DFT results

Task: estimate the PBEsol result for monoclinic Ge5Si11 in Pm (+0.5% biaxial strain in the (001) plane).
Answer: calculated minimum direct energy gap 0.463 eV